Simulation summary

compound, space group, method, bulk modulus [GPa]
CaHf3N4, "Cmmm, No. 65", DFT-r2SCAN, 235
MoRe3Al2, P4mm, DFT-r2SCAN, 254
AgLaPb2, "P4/mmm, No. 123", DFT-r2SCAN, 57
AcCoSi, "P213, No. 198", DFT-r2SCAN, 92
LiNiO4V, "P4122, No. 91", DFT-r2SCAN, 137
Zr3TaN4, Pm-3m, DFT-PBEsol, 290
CsLiScIn3, P4/nmm, r²SCAN+rVV10, 9
MnPd3Zn2, "P2/m, No. 10", DFT-r2SCAN, 153